Calculations on NaO$_8$W$_2$Y (I$\bar{4}$) with HSE yield a theoretical band gap of 5.42 eV.
Calculations on Cs$_2$Se$_5$Sn$_2$ (I$\bar{4}$2m) with HSE yield a theoretical band gap of 2.14 eV.
With HSE, we obtain for GeMo$_2$N$_8$Si$_3$ (Pm) a theoretical band gap of 2.02 eV.
Calculations on CaGaHSn (P3m1) with GGA-PBE yield a theoretical band gap of 0.20 eV.
Calculations on AsCoS$_3$ (Pnma) with r2SCAN+rVV10 yield a theoretical band gap of 0.92 eV.
With r²SCAN, we obtain for TiNiSi-type LaPtSn (Pnma) a theoretical band gap of 0.00 eV.
Calculations on AsP$_3$U$_3$ (Cc) with r²SCAN yield a theoretical band gap of 0.00 eV.
Calculations on Lu$_8$O$_{17}$Sr$_5$ (C2/m) with r2SCANh yield a theoretical band gap of 4.38 eV.
With r2SCAN+U+rVV10, we obtain for Cl$_8$FeOs (Cmcm) a theoretical band gap of 1.08 eV.
Calculations on CsNbSe$_3$ (P6$_3$mc) with HSE yield a theoretical band gap of 0.52 eV.
With GGA-PBEsol, we obtain for AlBe$_3$C$_2$ (P6$_3$/mmc) a theoretical band gap of 0.69 eV.
Calculations on CsI$_6$Nb (F$\bar{4}$3m) with HSE yield a theoretical band gap of 1.21 eV.
Calculations on Ag$_2$AuTi (P4/nmm) with r²SCAN yield a theoretical band gap of 0.00 eV.
Calculations on BPt$_9$ (R3m) with GGA-PBE yield a theoretical band gap of 0.00 eV.
With GGA-PBE, we obtain for Pd$_4$Sn$_2$TmZr (R$\bar{3}$m) (remark: 4f levels left out) a theoretical band gap of 0.00 eV.
With HSE, we obtain for BeC$_2$N$_2$ (P$\bar{4}$3m) a theoretical band gap of 7.83 eV.
Calculations on Mg$_2$P$_2$Sr (P$\bar{3}$m1) with LAK yield a theoretical band gap of 2.13 eV.
Calculations on AuTeBr (P21/c) with HSE yield a theoretical band gap of 1.56 eV.
With HSE, we obtain for F$_4$MgNa$_2$ (I4/mmm) a theoretical band gap of 8.23 eV.
With r²SCAN, we obtain for RbPbI3 (Pnma) a theoretical band gap of 2.84 eV.
With r²SCAN, we obtain for BrSbSr$_2$ (R$\bar{3}$m) a theoretical band gap of 1.40 eV.
Calculations on CaK$_2$SnTe$_4$ (I$\bar{4}$2m) (start: r²SCAN) with GW (G0W0@r2SCAN) yield a theoretical band gap of 2.28 eV.
Calculations on Cd$_3$O$_4$Sr (Pm$\bar{3}$m) with HSE yield a theoretical band gap of 1.00 eV.
With HSE06+D3, we obtain for Mg$_2$N$_2$Sr (P$\bar{3}$m1) a theoretical band gap of 3.10 eV.